Simulation summary

- WTaSSe3 in P3m1: r2SCAN+D3(BJ) energy of formation -0.85 eV per atom